| compound | space group | system | method | remark | result |
|---|---|---|---|---|---|
| TaZn3 | P63/mmc | Mn substituting for Ta (site 2 of 2), 1 in 12 | r2SCAN+rVV10 | - | substitutional energy 0.51 eV |
| Mg4SeTe3 | R3m | Bi substituting for Se, 1 in 4 | HSE06 | doubtful: it includes the strain energy of another functional's geometry | substitutional energy 3.34 eV |
| HfCo5 | F-43m, No. 216 | neutral point defect V_Hf, 24-atom supercell | HSE06 | doubtful: the run may have ended in a false, metastable or unconverged electronic or spin state | spin polarization around the Fermi energy 7.83 %; total spin magnetic moment of the cell 36.27 μ_B; largest single-site spin moment (m_max) 2.268 μ_B |
| La2Ni4GeP3 | P4mm, No. 99 | neutral point defect V_La (next to 4 Ge, 4 La, 8 Ni and 6 P), 30-atom cell, μi = μi(pure element) | HSE06 | doubtful: it includes the strain energy of another functional's geometry | E_form 4.97 eV |
| H2Cu3O2F4 | P21/c | S substituting for O, 1 in 8 | r2SCAN+rVV10 | not the ground state; doubtful: it includes the strain energy of another functional's geometry | substitutional energy 2.74 eV |
| Ru2Rh2Co5 | Imm2 | - | r²SCAN | - | ρ_calc 10.42 g/cm^3; average nearest-neighbour interatomic distance 2.551 Å; unit cell dimension a 3.631 Å; cell parameter along the b axis 7.844 Å; unit cell dimension c 7.862 Å; average bond length from Rh to its 12 closest atoms 2.613 Å |
| AgSn2As3 | Cc | Ge substituting for As (site 1 of 3), 1 in 18 | PET-OMAD-S (machine-learned potential) | - | substitutional energy 0.36 eV |
| Ti3Ru3Ni2Al2(010) | Amm2, No. 38 | 4.1 Å thick | PET-OMat-S (machine-learned potential) | - | surface formation energy 2.01 J/m² |